DFT results

crystal, symmetry, system, functional, result
Zr2N, Pnnm, -, r2SCAN, "near-Fermi-level density of states (DOS, window half-width ≈ 0.4 eV) 0.463 states/eV per atom"
Ta4NiIr7, C2/m, -2% biaxial strain in the (001) plane, PBEsol, "near-Fermi-level density of states (DOS, window half-width ≈ 0.4 eV) 0.564 states/eV per atom; energy relative to the unstrained structure 19.99 meV atom⁻¹; mean in-plane normal stress in the tension-positive convention -11.42 GPa"
rhombohedral AlNbTaV3, "R3m, no. 160", -, LDA, "near-Fermi-level density of states (DOS, window half-width ≈ 0.4 eV) 1.008 states/eV per atom"
tetragonal Ba2Ca6La3Sr, "I4mm, no. 107", -, SOGGA, "near-Fermi-level density of states (DOS, window half-width ≈ 0.4 eV) 1.471 states/eV per atom"
monoclinic IrPt10Rh, "C2/m, no. 12", (001) plane strained biaxially by +3%, r2SCAN, "near-Fermi-level density of states (DOS, window half-width ≈ 0.4 eV) 1.481 states/eV per atom; mean in-plane normal stress in the tension-positive convention 6.585 GPa"
orthorhombic Au2CuNb3Zn6, "Cmmm, no. 65", -, HSE06, "near-Fermi-level density of states (DOS, window half-width ≈ 0.4 eV) 0.328 states/eV per atom; enthalpy of mixing ΔH_mix from the P4/mmm end members NbCuZn2 and NbAuZn2 -10.88 meV atom⁻¹"
VWMo2S6Se2, P1, -, rVV10, "near-Fermi-level density of states (DOS, window half-width ≈ 0.4 eV) 0.386 states/eV per atom; arithmetic mean of the Voigt and Reuss shear moduli 32.94 GPa; aggregate Young's modulus Y (VRH) 82.45 GPa; Γ-point frequency of the computational cell's topmost phonon branch 392.4 cm⁻¹; enthalpy of mixing ΔH_mix from the Cm end members WMoS3Se and VMoS3Se -0.276 meV atom⁻¹; Poisson's ratio from the Hill-averaged bulk and shear moduli 0.252"
monoclinic N3NbV5, "Cm, no. 8", -, PBEsol, "near-Fermi-level density of states (DOS, window half-width ≈ 0.4 eV) 0.597 states/eV per atom; arithmetic mean of the Voigt and Reuss shear moduli 148.2 GPa; aggregate Young's modulus Y (VRH) 378.6 GPa; Γ-point frequency of the computational cell's topmost phonon branch 697.0 cm⁻¹; enthalpy of mixing ΔH_mix from the P-31m end members Nb2N and V2N 36.33 meV atom⁻¹; Poisson's ratio from the Hill-averaged bulk and shear moduli 0.277"